{"formula": "AuAsO2", "sg": "P21/m", "xc": "GGA-PBEsol", "mean high-frequency relative permittivity": 8.199, "static refractive index n(0) averaged over directions": 2.863}
{"formula": "Mg4NiRh", "sg": "Cmmm, No. 65", "case": "-3% biaxial strain parallel to (010), zero out-of-plane strain", "xc": "r²SCAN", "minimum optical phonon frequency ω_min at the Γ point (imaginary modes negative) [cm-1]": 147.0}